DFT results

Q: What does ωB97X-D3(BJ) give for the reactant complex of the gas-phase reaction Hf(CH3)2Cp2 + Si(OH)3(Si(OH)3) → Hf(Si(OH)3)(CH3)Cp2 + Si(OH)3(CH3) (singlet; second reactant: a molecular model of an oxygen vacancy, which is an Si-Si bond; surface modeled: silica)?
A: The hafnium–carbon distance for the bond that the reaction cleaves is 2.27 Å, the Mayer bond index of the Hf-C bond that the reaction cleaves is 1.01, the scissile Si–Si bond distance is 2.32 Å, the Mayer bond index of the scissile Si–Si bond is 0.88, the Hf-Si bond distance (bond that forms during the reaction) is 5.05 Å and the Mayer bond index of the Hf-Si bond that the reaction creates is 0.00.

Q: What does ωB97X-D3(BJ) give for the gas-phase reaction Hf(CH3)2Cp2 + Si(CH3)(OSiH3)3 → Hf(CH3)3Cp + Si(OSiH3)3(cyclo[CHCHCHCHCH]) (second reactant: a molecular model of a methyl; surface modeled: a low-k organosilicate)?
A: The length of the newly formed Hf–C bond in the first product is 2.23 Å, the Mayer bond order between the newly bonded Hf and C atoms in the first product is 1.01, the net atomic charge of Hf in the first product by Hirshfeld partitioning is 0.66 e, the length of the newly formed Si–C bond in the second product is 1.87 Å, the second-product Mayer bond order for the newly created Si–C bond is 0.98 and the Si Hirshfeld charge (reaction site, product 2) is 0.56 e.